Simulation summary

With PBEsol + Landauer transport, we obtain for zinc at the (21-31) twin interface in hexagonal close-packed ruthenium (on Ru sites, solute coverage 1.07 atoms/nm²) (remark: the same calculation in r2SCAN missed its lab check on pure metals' clean boundaries; may not be converged) a specific resistance added to the clean boundary's of 0.049 fΩ m², a specific resistance of 0.816 fΩ m², a mean electron reflection probability of 55.2 % and a Landauer conductance per area of 0.6766 ×10¹⁵ S/m².
Calculations on the W-doped Σ9 (221)[1-10] symmetric tilt grain boundary in bcc Mo (on Mo sites, solute coverage 3.36 atoms/nm²) with r2SCAN + Landauer transport (remark: this method missed its lab check on pure metals' clean boundaries; the solute hardly binds there; the solute's site lies off the boundary plane; may not be converged) yield a specific resistance added to the clean boundary's of 0 fΩ m², a specific resistance of 0.894 fΩ m², a mean electron reflection probability of 51.7 % and a Landauer conductance per area of 0.5786 ×10¹⁵ S/m².
With PBEsol + Landauer transport, we obtain for O at the Σ13 (510)[001] symmetric tilt grain boundary in bcc W (interstitial, 1.3 solute atoms per nm²) (remark: the same calculation in r2SCAN missed its lab check on pure metals' clean boundaries; may not be converged) a specific resistance added to the clean boundary's of 0.197 fΩ m², a specific resistance of 0.952 fΩ m², a mean electron reflection probability of 47.8 % and a Landauer conductance per area of 0.5021 ×10¹⁵ S/m².
Calculations on the Mg impurity in a Σ7 [-111](321) symmetric tilt boundary of FCC Ir (on Ir sites, solute coverage 1.21 atoms/nm²) with PBEsol + SOC + Landauer transport (remark: the same calculation in r2SCAN missed its lab check on pure metals' clean boundaries; may not be converged) yield a specific resistance added to the clean boundary's of 0.041 fΩ m², a specific resistance of 0.784 fΩ m², a mean electron reflection probability of 60.0 % and a Landauer conductance per area of 0.7651 ×10¹⁵ S/m².